Compound; System; Theory; Remark; Thermochemical threshold energy at 0 K [eV]
the gas-phase dissociative ionization e⁻ + SnHI3 → SnI3⁺ + H + 2 e⁻; -; ωB97M-V//ωB97X-D3(BJ); not checked against measurements; 10.43
gas-phase ion-pair formation e⁻ + MoCl4(OMe) → MoCl4⁻ + OCH3⁺ (rearranged) + e⁻; -; r2SCAN-D4//ωB97X-D3(BJ); not checked against measurements; 7.21
gas-phase GeH3⁺ formation via e⁻ + Si(GeH3)F3 → SiF3 + GeH3⁺ + 2e⁻; -; B2GP-PLYP-D3(BJ)//ωB97X-D3(BJ); not checked against measurements; 11.30
e + CF2ClBr → F + CFClBr+ + 2e (dissociative ionization, gas phase); -; PBE0-D3(BJ)//ωB97X-D3(BJ); -; 12.83
loss of Cl⁻ from MoCl(CO) on gas-phase electron attachment to leave neutral Mo(CO); -; r2SCAN-D4//ωB97X-D3(BJ); not checked against measurements; 1.23
the gas-phase dissociative ionization e⁻ + InH2(NMe2) → InH2⁺ + NMe2 + 2 e⁻; -; r2SCAN-D4//ωB97X-D3(BJ); not checked against measurements; 9.26
the gas-phase dissociative ionization e⁻ + Se(OH) → Se⁺ + OH + 2 e⁻; -; PBE0-D3(BJ)//ωB97X-D3(BJ); not checked against measurements; 12.55
the gas-phase dissociative ionization e⁻ + SeHI → SeH + I⁺ + 2 e⁻; -; r2SCAN-D4//ωB97X-D3(BJ); not checked against measurements; 12.13
loss of H⁻ from NH2Br on gas-phase electron attachment to leave neutral NHBr; -; r2SCAN-D4//ωB97X-D3(BJ); not checked against measurements; 3.04
gas-phase dissociative ionization e⁻ + Rh(allyl)3 → Rh(allyl)2 + allyl⁺ + 2 e⁻; -; PBE0-D3(BJ)//ωB97X-D3(BJ); not checked against measurements; 10.14
gas-phase ion-pair formation e⁻ + AlHMe2 → AlMe2⁺ + H⁻ + e⁻; -; r2SCAN-D4//ωB97X-D3(BJ); not checked against measurements; 9.03
gas-phase dissociative ionization e⁻ + MeCpH → MeCp⁺ + H + 2 e⁻; parent molecule: 1-methylcyclopentadiene; r2SCAN-D4//ωB97X-D3(BJ); a ground state's spin is unsure; 11.04